Formula, Space group, System, Theory, Electron affinity [eV]
barium cobaltate, "Cmcm, No. 63", "(100) facet, d_slab = 11.4 Å", r²SCAN, 4.3